We ran GGA-PBEsol on the band of the bend of OH bonded to Si (the higher in wavenumber of 2 such; one mode per cell) at the reacting site after the step O-SiH3* + H2O → O-SiH2(OH)* + H2 (earlier: SiH3(NiPr2) binds at O-H and loses NiPr2 as HNiPr2) on OH-terminated α-cristobalite SiO2(101) with 4.9 single Si-OH groups per nm² (computational cell 1.6 nm² in area) (remark: not checked against measurements; the product may have lower forms) and found that its out-of-plane IR intensity per cell is 4.6 km/mol. When the band of the Si-C stretch of CH bonded to C and Si (mixed with the motion of the slab's own bonds; 2 modes per cell) at the reacting site after the step C2H2(g) → C2H2* (at the two atoms of one dimer (bare Si and bare Si)) on otherwise hydrogen-saturated 2×1 silicon (001) surface (computational cell 2.4 nm² in area) is calculated with GGA-PBEsol (remark: not checked against measurements; the product may have lower forms; rough, from few k-points), the absolute IR intensity A per cell (E ∥ surface, both directions summed) is 41 km/mol.